First-principles data

r2SCAN predicts that AsCu3Te4 (space group I-42m) (-1% strain applied along the [100] axis) (remark: metallic, and in good metals electrons carry most of the heat; the lattice part leaves out scattering by electrons, so may be too high) has a min. optical phonon freq. at Γ (imag. as negative) of 56.73 1/cm, a lattice thermal conductivity (κxx + κyy + κzz)/3 at room temperature of 6.236 W/m·K, a κL (⊥ c, 300 K) of 6.637 W/m·K, a c-axis lattice thermal conductivity at room temperature of 5.434 W/m·K and a κl,avg (300 K, no isotope scattering) of 6.338 W/m·K. When unstrained AsCu3Te4 (phase not stated) is measured, the thermal conductivity is 5.9 W/(m K) (300 K).
r2SCAN+D3(BJ)-ATM gives stannite Ag2Se4SiZn a min. optical phonon freq. at Γ (imag. as negative) of 37.53 1/cm.
HSE06 gives PRhSe (space group P213) a min. optical phonon freq. at Γ (imag. as negative) of 148.8 1/cm.
PET-OMat-S (machine-learned potential) gives ordered Ba0.5Sr0.5Sn0.5Ge0.5 (space group Amm2) a min. optical phonon freq. at Γ (imag. as negative) of 62.75 1/cm.
PET-OMat-S (machine-learned potential) predicts that ordered Hg0.25Zn0.75Se (space group P-43m) has a min. optical phonon freq. at Γ (imag. as negative) of 37.53 1/cm.
PET-OMat-S (machine-learned potential) gives the rhodium cobalt phosphide RhCoP (space group P4/nmm) a min. optical phonon freq. at Γ (imag. as negative) of 110.2 1/cm.
HSE06 predicts that Mg3PCl3 (space group Pm) has a min. optical phonon freq. at Γ (imag. as negative) of 65.30 1/cm.
SevenNet-l3i5 (machine-learned potential) gives NbNiCuAl (space group P-6m2) a min. optical phonon freq. at Γ (imag. as negative) of 93.26 1/cm.